Computed values

* atomic O adlayer on Si-terminated C49-TiSi₂(021) (a < c < b), slab area 1.36 × 10⁻¹⁴ cm² per cell: RPBE//rev-vdW-DF2 (remark: not checked against measurements) mean energy of formation per adsorbate from O₂(g) at 0.7 per nm² -3.24 eV, mean energy of formation per adsorbate from O₂(g) at 2.2 per nm² -3.29 eV, mean energy of formation per adsorbate from O₂(g) at 3.7 per nm² -3.29 eV
* a-InZnO (In:Zn = 1:5), In atom (neighbours O at 2.13, 2.15, 2.18, 2.18, 2.22 and 2.24 Å; nearest metal Zn at 2.97 Å; 2.58 Å from the defect) at interstitial H (charge 0; as H on metal; nearest metals Zn at 1.7 Å, Zn at 2.2 Å, Zn at 2.6 Å, In at 2.6 Å and Zn at 2.6 Å): LAK on r2SCAN geometries (remark: a learned potential made the glass; this form is never the stable one in HSE06) local s spin magnetization inside the PAW sphere -0.002 electrons, on-site p spin magnetisation within the PAW radius -0.004 electrons, l = 2 spin population in the atom's PAW augmentation sphere -0.001 electrons
* Zr(NEtMe)4 adsorbed on Si(111), with one H on each top Si atom, coverage 0.65 × 10¹⁴ cm⁻², molecular state: HSE06-D3//r2SCAN+rVV10 (remark: not checked against measurements) adsorption energy E_ads (negative = exothermic) -0.85 eV
* bare RuAl(110), N atom (bonded to 2 C and Zr; N-C 1.45 Å, N-Zr 2.12 Å) of intact adsorbed Zr(NMe2)4, coverage 1.00 per nm²: r2SCAN on r2SCAN+rVV10 geometries ground-state q_Bader(N) -1.26 e
* Al(CH₃)₂* fragmentation step giving Al(CH₃)* + CH₃* on an Ni(111) slab: harmonic transition-state theory on r2SCAN+rVV10//rev-vdW-DF2 (remark: the same calculation in rev-vdW-DF2 missed its lab check on barriers) log10 k_fwd (s⁻¹) at 200 °C 12.2, log10 k_fwd (s⁻¹) at 300 °C 12.2, log10 k_fwd (s⁻¹) at 400 °C 12.2, log10 of the reverse rate coefficient in s⁻¹ per surface site at 300 °C, for unit coverages of the reacting species 7.9
* gas-phase oxidative addition of H₂O to Ru(CO)₄ to form RuH(OH)(CO)₄: ωB97X-D3(BJ) Hirshfeld charge q_Ru in reactant 1 0.13 e, length of the reacting O–H bond in the second reactant 0.96 angstrom, Mayer bond order of the second reactant's reacting oxygen–hydrogen bond 1.00, q_Hirshfeld(O) in reactant 2 -0.33 e
* non-crystalline SiO₂ with 4.1 surface OH groups per square nanometer, reaction O-[C3H9Si]* + HfCpCl3 → O-Hf(C5H5)Cl2* + [C3H9Si]Cl (HfCpCl3 = trichloro(cyclopentadienyl)hafnium) at a full inhibitor layer of (dimethylamino)trimethylsilane (bound by SiMe3(NMe2) + H* → SiC3H9* + C2H7N; 2.8 per nm²), less one molecule per cell,, 1.45 nm² of surface per supercell: r2SCAN+rVV10 (remark: one patch of a glass that a learned potential made; the slab has a lower form) partial charge of the reacting O atom at the transition state from Bader analysis -1.56 e, partial charge of the reacting Si atom at the transition state from Bader analysis 2.85 e, partial charge of the reacting Hf atom at the transition state from Bader analysis 2.42 e, partial charge of the reacting Cl atom at the transition state from Bader analysis -0.68 e
* SiC in F-43m, B on C's site at the coherent twin boundary on (111), a rotation twin, charge -1: PBEsol on r2SCAN geometries (remark: not checked against measurements) dopant segregation energy at the site closest to the fault plane, taken from the side of the polar fault with the lower dopant energy, negative values meaning segregation is favored 0.094 eV, dopant segregation energy at the most favorable site near the fault, taken from the side of the polar fault with the lower dopant energy, negative values meaning segregation is favored -0.034 eV
* clean (010) face of orthorhombic NiSi (Pnma, shortest axis b), surface Si atom (bonded to 4 Ni and Si, and to N of the adsorbate; level with the adsorbate-free surface's top heavy atom) beside intact adsorbed Co(CO)3(NO), surface coverage 0.89 nm⁻²: PBEsol ΔSCF on r2SCAN+rVV10 geometries (remark: its lab check passed, but had no case like this; the thin slab distorts; the surface is metastable, as it has a lower form; partly dissociated, with a bond stretched by over 18%; a bond of the surface opens) Fermi-referenced Si 2p3/2 XPS binding energy calibrated to a single measured peak 99.71 eV, Si 2p3/2 binding energy shift relative to the substrate peak -0.06 eV
* N occupying the oxygen site in a-InGaZnO₄, charge state -1, nitride ion, bond lengths N–Ga 1.88 Å and N–Zn 1.91, 1.92 and 1.94 Å: DFT (r2SCAN) (remark: a learned potential made the glass) largest harmonic vibrational wavenumber with only the defect atoms free to move 680 1/cm, Bader partial charge on that nitrogen -1.55 e
* hydroxylated m-HfO₂(1̄11) with terminal and bridging OH coverages of 2.3 and 2.3 nm⁻², C atom (bonded to 3 H and N; one of 8 alike) of intact adsorbed Zr(NMe2)4, surface coverage 0.76 nm⁻²: HSE06 ΔSCF on r2SCAN+rVV10 geometries (remark: not checked against measurements; at best metastable, as a reacted form is lower) C 1s CLS (reference: C coordinated to 3 H and 1 N in a free Zr(NMe2)4 molecule) -0.72 eV
* aqueous cleavage of the Si-O bond of Si(CH3)3-OSi(OH)3 (a cluster model of a silylated oxide or low-k film) by HF with H3PO4, extra explicit H2O: 3, etchant: 1 mol/L, preassociated, pathway: direct, no adduct: B3LYP-D4/C-PCM (remark: this method missed its lab check) free energy difference at 25 °C between the two points that fix the ωB97M-V barrier (upper minus lower) 97.6 kJ/mol